## TiN(001)/amorphous Ta2O5/TiN(001) with an excess of 5.2 O atoms nm⁻², O atom (bonded to 2 Ta at 1.92 to 2.08 Å and 1 Ti at 2.59 Å; 2.4 Å into the amorphous Ta2O5 from the electrode's outer plane) in a stack
r2SCAN ΔSCF results
remark: atoms' shifts narrowly missed their lab check; one small model of the interface; the shift's zero is unsure by a few tenths of an eV
oxygen 1s binding energy minus its average over the amorphous Ta2O5 region 3 to 5.5 Å away from the metal: 0.16 eV

## amorphous Al2O3 with 7.2 F per nm², O atom (bonded to C, and to Al of the surface) of intact adsorbed acetic acid, coverage 0.90 per nm²
r2SCAN ΔSCF on r2SCAN+rVV10 geometries results
remark: not checked against measurements; one small patch, and a learned potential made the glass; the surface is metastable, as it has a lower form
O 1s core-level shift (CLS) from the line of O bound to C in gas-phase AcOH: 1.90 eV
O 1s binding-energy shift excluding final-state relaxation, relative to O bound to C in gaseous AcOH: 2.88 eV
electronic relaxation part of the oxygen 1s XPS shift, referenced to O attached to C in AcOH vapour: -0.98 eV

## H-terminated Si(111) (one H per top-layer Si atom), O atom (in C5H3F6O2; bonded to C, and to Si of the surface; accepting an H bond from O) of reacted hexafluoroacetylacetone (enol) (turned into C5H3F6O2 (with H from the slab, on Si)), at a coverage of 0.87/nm²
HSE06 ΔSCF on r2SCAN+rVV10 geometries results
remark: not checked against measurements; other products may be lower
core-level O 1s binding-energy shift (relative to O bonded to C in gaseous Hhfac): -1.96 eV

## (101)-oriented α-cristobalite SiO2 with a single-silanol surface concentration of 4.9 × 10¹⁴ cm⁻², O atom (in a molecule with no bond to the surface; bonded to C and Si; accepting an H bond from O; one of 4 alike) of intact adsorbed Si(OEt)4, at a coverage of 0.61/nm²
PBEsol ΔSCF on r2SCAN+rVV10 geometries results
remark: not checked against measurements
O 1s binding energy shift vs. O bound to C and Si in gaseous Si(OEt)4: 0.72 eV

## a-InGaZnO4 model prepared by cooling at 3 K/ps, O atom (neighbours Ga at 1.95 Å (which has 4 O), Ga at 2.00 Å (4 O), In at 2.07 Å (4 O), Zn at 2.11 Å (5 O); 2.44 Å from the defect) at an O vacancy (charge +2; the missing O was bonded to 2 In, 1 Ga and 1 Zn; nearest metals Zn at 2.0 Å, In at 2.4 Å, Ga at 2.6 Å, In at 2.8 Å and Zn at 3.2 Å)
r2SCAN ΔSCF results
remark: not checked against measurements; a learned potential made the glass; without the cell's charged background, about 0.2 eV higher per unit of positive charge
O 1s core-level binding energy shift relative to the O average in the defect-free film: 1.10 eV

## a-Al2O3-coated a-InGaZn4O7, O atom (bonded to 1 Sn at 1.97 Å, 1 In at 2.15 Å and 2 Zn at 2.15 to 2.25 Å; bonded to the added Sn; 3.6 Å into the amorphous InGaZn4O7 from the interface) at Sn on Zn's site with added H (charge +3; 3.3 Å into the amorphous InGaZn4O7 from the interface) in a stack
PBEsol ΔSCF on HSE06 geometries results
remark: atoms' shifts narrowly missed their lab check; one small model of the interface
O 1s BE shift (reference: mean peak position inside the amorphous InGaZn4O7, defect absent): 1.17 eV
O 1s ΔBE (initial-state part, ref. mean BE inside a-InGaZn4O7 without the defect): 1.13 eV
ΔBE(O 1s), final-state component, w.r.t. avg. BE inside defect-free a-InGaZn4O7: 0.04 eV

## clean TiN(100) surface, O atom (bonded to H and C, and to Ti of the surface; donating an H bond to O) of intact adsorbed acetylacetone (enol), at a coverage of 0.86/nm²
PBEsol ΔSCF on r2SCAN+rVV10 geometries results
remark: not checked against measurements
core-level O 1s binding-energy shift (relative to O bonded to H and C in gaseous Hacac, after adding the adsorbate-free surface's work function): -3.09 eV

## amorphous In-Zn oxide (In:Zn = 1:3), O atom (neighbours Zn at 1.96 Å (which has 4 O), Zn at 1.98 Å (4 O), In at 2.06 Å (5 O), Zn at 2.34 Å (5 O)), defect-free, quenched sample 4
r2SCAN ΔSCF results
remark: not checked against measurements; a learned potential made the glass
O 1s core-level binding energy shift relative to the O average in the defect-free film: -0.02 eV

## SiO2 on (110)-oriented Si0.75Ge0.25 strained to match the silicon lattice, O atom (bonded to 2 Si at 1.61 to 1.71 Å with an angle of 130°; 2.7 Å from the defect's centre; 1.4 Å into the amorphous SiO2 from the interface) at interstitial H (charge -1; at the interface) in a stack
PBEsol ΔSCF on HSE06 geometries results
remark: atoms' shifts narrowly missed their lab check; one small model of the interface
O 1s BE shift (reference: mean peak position inside the amorphous SiO2, defect absent): -1.69 eV
O 1s ΔBE (initial-state part, ref. mean BE inside a-SiO2 without the defect): -0.71 eV
ΔBE(O 1s), final-state component, w.r.t. avg. BE inside defect-free a-SiO2: -0.98 eV

## monoclinic ZrO2 (P21/c), Al on Zr's site next to interstitial H, charge 0, atom: O with 3 Zr at 2.06 to 2.13 Å, 2.9 Å from the defect
HSE06 ΔSCF on r2SCAN geometries results
remark: such values missed their lab check
O 1s BE shift referenced to the same crystallographic site in the pristine host: -0.62 eV
ΔEB(O 1s) relative to the perfect-crystal O site average: -0.37 eV

## Si(111)–SiO2 interface, O atom (bonded to 2 Si at 1.62 to 1.64 Å with an angle of 140°; 2.6 Å from the defect's centre; 5.1 Å into the amorphous SiO2 from the interface) at an O vacancy (charge 0; 5.6 Å into the amorphous SiO2 from the interface) in a stack
HSE06 ΔSCF results
remark: atoms' shifts narrowly missed their lab check; one small model of the interface
O 1s BE shift (reference: mean peak position inside the amorphous SiO2, defect absent): -0.56 eV

## bare AlN(10-10), O atom (bonded to C) of intact adsorbed CO, coverage 1.08 per nm²
PBEsol ΔSCF on r2SCAN+rVV10 geometries results
remark: not checked against measurements; less sure, as electrons probably drifted into a level that the hole pulls down
O 1s core-level shift (CLS) from the line of O bound to C in gas-phase CO: -3.53 eV

## clean RuAl(110) surface, O atom (in CHO2; bonded to H and C) of reacted HCOOH (split into CHO2 (on Al and Ru) and H (on Ru)), at a coverage of 1.00/nm²
PBEsol ΔSCF on r2SCAN+rVV10 geometries results
remark: not checked against measurements; other products may be lower
binding-energy shift ΔEb of the O 1s photoemission peak after adding the work function of the surface without adsorbates, taking O attached to H and C in gas-phase HCOOH as zero: -3.17 eV

## baddeleyite-type HfO2, H interstitial adjacent to a Hf vacancy defect, charge -1, atom: O with 1 H at 0.97 Å and 2 Hf at 2.07 to 2.14 Å, 1.0 Å from the defect
HSE06 ΔSCF on r2SCAN geometries results
remark: such values missed their lab check
O 1s BE shift referenced to the same crystallographic site in the pristine host: 1.28 eV
ΔEB(O 1s) relative to the perfect-crystal O site average: 1.02 eV

## a-Ga2O3, O atom (neighbours Ga at 1.87 Å (which has 4 O), Ga at 1.89 Å (5 O), Ga at 1.89 Å (4 O); 3.48 Å from the defect) at an O vacancy holding two H (charge 0; as two H on metals; the missing O was bonded to 3 Ga; nearest metals Ga at 1.6 Å, Ga at 1.8 Å, Ga at 2.7 Å, Ga at 2.8 Å and Ga at 3.4 Å)
LAK ΔSCF on r2SCAN geometries results
remark: not checked against measurements; a learned potential made the glass
O 1s core-level binding energy shift relative to the O average in the defect-free film: 0.97 eV

## indium gallium oxide (amorphous, 1 In per 2 Ga), O atom (neighbours Ga at 1.80 Å (which has 4 O), Ga at 1.97 Å (5 O), In at 2.16 Å (6 O), In at 2.30 Å (5 O); 2.64 Å from the defect) at interstitial H (charge -1; as H on metal; nearest metals In at 1.9 Å, In at 1.9 Å, Ga at 2.7 Å, Ga at 2.8 Å and Ga at 3.3 Å)
LAK ΔSCF on r2SCAN geometries results
remark: not checked against measurements; a learned potential made the glass; usually not the lowest form at this charge; without the cell's charged background, about 0.2 eV higher per unit of positive charge
O 1s core-level binding energy shift relative to the O average in the defect-free film: 0.48 eV

## indium zinc oxide (amorphous, 1 In per 5 Zn), O atom (neighbours Zn at 1.93 Å (which has 4 O), Zn at 2.00 Å (4 O), In at 2.10 Å (5 O), Zn at 2.16 Å (5 O); 2.53 Å from the defect) at an O vacancy (charge +2; the missing O was bonded to 3 In and 2 Zn; nearest metals In at 2.5 Å, In at 2.5 Å, Zn at 2.5 Å, In at 2.6 Å and Zn at 2.7 Å)
LAK ΔSCF on r2SCAN geometries results
remark: not checked against measurements; a learned potential made the glass; without the cell's charged background, about 0.2 eV higher per unit of positive charge
O 1s core-level binding energy shift relative to the O average in the defect-free film: 0.26 eV

## monoclinic-phase HfO2(001) capacitor with Ti3AlC(001) electrodes, O atom (bonded to 2 Hf at 2.00 to 2.03 Å and 1 Ti at 2.15 Å; 2.9 Å from the defect's centre; 2.1 Å into the monoclinic HfO2(001) from the electrode's outer plane) at interstitial N (0.4 Å outside the electrode's outer plane) in a stack
PBEsol ΔSCF on r2SCAN geometries results
remark: atoms' shifts narrowly missed their lab check; one small model of the interface; the stack's own moments are left out; the shift's zero is unsure by a few tenths of an eV
O 1s binding energy minus its mean over atoms 3 to 5.5 Å from the metal in monoclinic HfO2(001) without the defect: -0.76 eV
initial-state O 1s binding-energy shift with respect to the mean peak position 3–5.5 Å from the metal in monoclinic HfO2(001) without the defect: -0.42 eV
final-state relaxation contribution to the O 1s binding energy shift relative to the average for atoms 3 to 5.5 Å from the metal in pristine monoclinic HfO2(001): -0.34 eV

## ZnO, Zn-site Sb, charge +1, atom: O with 1 Sb at 2.04 Å and 3 Zn at 2.08 to 2.09 Å, 2.0 Å from the defect
PBEsol ΔSCF on r2SCAN geometries results
remark: such values missed their lab check
EB(O 1s) − EB(O 1s, perfect crystal): 0.96 eV

## orthorhombic HfO2(100) on amorphous Al2O3, O atom (bonded to 3 Hf at 2.04 to 2.15 Å; 5.8 Å into the orthorhombic HfO2 from the interface) in a stack
HSE06 ΔSCF results
remark: atoms' shifts narrowly missed their lab check; one small model of the interface
O 1s core-electron binding-energy shift ΔEb against the site-averaged value inside orthorhombic HfO2: -0.15 eV

## HfO2/SiO2/strained-Si0.75Ge0.25(001) stack (Si in-plane lattice parameter), O atom (bonded to 2 Si at 1.65 to 1.66 Å with an angle of 148°; 1.7 Å from the defect's centre; 0.1 Å into the Si0.75Ge0.25 from the Si0.75Ge0.25/SiO2 interface at the channel's upper face) at a Si dangling bond (backed by one Ge, one O and one Si) (charge 0; spin moment 1 μB; 0.6 Å into the Si0.75Ge0.25 from the Si0.75Ge0.25/SiO2 interface at the channel's upper face) in a stack
HSE06 ΔSCF results
remark: atoms' shifts narrowly missed their lab check; one small model of the interface; the alloy is an ordered stand-in; the mean of any spin-split line; includes this model's interface dipole
O 1s core-electron binding energy (CEBE) minus its mean inside the amorphous SiO2 on the channel's top face without the defect: -1.17 eV

## TaN(001)/amorphous Al2O3/TaN(001) with an excess of 4.8 O atoms nm⁻², O atom (bonded to 3 Al at 1.81 to 1.86 Å; 5.1 Å into the amorphous Al2O3 from the electrode's outer plane) in a stack
PBEsol ΔSCF on r2SCAN geometries results
remark: atoms' shifts narrowly missed their lab check; one small model of the interface; the stack has a lower, rebuilt form; the shift's zero is unsure by a few tenths of an eV
oxygen 1s binding energy minus its average over the amorphous Al2O3 region 3 to 5.5 Å away from the metal: 0.12 eV
initial-state contribution to the O 1s core-level shift relative to the mean line in the amorphous Al2O3 at 3 to 5.5 Å from the metal: 0.14 eV
final-state (relaxation) component of the O 1s chemical shift referenced to the mean peak position in amorphous Al2O3 at 3 to 5.5 Å from the metal: -0.02 eV

## Al0.25Ga0.75N(0001) with an overlayer of Al2O3, O atom (bonded to 3 Al at 1.78 to 2.00 Å; 6.4 Å from the defect's centre; 5.0 Å into the amorphous Al2O3 from the interface at the Ga face (0001) of Al0.25Ga0.75N) at an O vacancy (charge +1; spin moment 1 μB; 3.2 Å into the amorphous Al2O3 from the interface at the N face (000-1) of Al0.25Ga0.75N) in a stack
PBEsol ΔSCF on HSE06 geometries results
remark: atoms' shifts narrowly missed their lab check; one small model of the interface; the glass has partly ordered; the mean of any spin-split line
O 1s BE shift (reference: mean peak position inside the amorphous Al2O3, defect absent): -0.11 eV

## TiN(001)/amorphous HfO2/TiN(001) with an excess of 5.2 O atoms nm⁻², added O atom (bonded to 2 Ti at 1.87 to 1.90 Å and 1 Hf at 2.09 Å; 1.5 Å into the amorphous HfO2 from the electrode's outer plane) at interstitial O (1.5 Å into the amorphous HfO2 from the electrode's outer plane) in a stack
r2SCAN ΔSCF results
remark: atoms' shifts narrowly missed their lab check; one small model of the interface; the stack has a lower, rebuilt form; includes a wider rearrangement of the stack; atoms move off their sites; the shift's zero is unsure by a few tenths of an eV
O 1s binding energy minus its average over sites 3 to 5.5 Å from the metal in amorphous HfO2 without the defect: -0.34 eV